Calculated properties

crystal  space group  system  method  result
BaNbNiAs2  I-4m2  Bi substituting for As, 1 in 10  r²SCAN  unit-cell edge length a 4.056 Å; c lattice constant 13.85 Å; average distance from the dopant site to its 4 nearest neighbors 2.745 Å; per-atom volume change ΔV/V_0 2.443 %
VRh6Ga  P4/mmm  Ir_Rh (next to 8 Rh and 4 V), 1/24 substitution  r²SCAN  unit-cell edge length a 3.794 Å; c lattice constant 7.574 Å; average distance from the dopant site to its 12 nearest neighbors 2.659 Å; per-atom volume change ΔV/V_0 0.127 %
Ca2Ag6Zn  P-3m1  -  r²SCAN  unit-cell edge length a 5.915 Å; c lattice constant 6.100 Å; density ρ 7.122 g/cm3; ⟨d_NN⟩ 2.757 Å; shortest interatomic distance 2.647 Å
CoCu8  Immm  -  PBEsol  unit-cell edge length a 3.569 Å; b-axis length 7.513 Å; c lattice constant 7.517 Å; density ρ 9.347 g/cm3; ⟨d_NN⟩ 2.492 Å; average bond length from Co to its 12 closest atoms 2.503 Å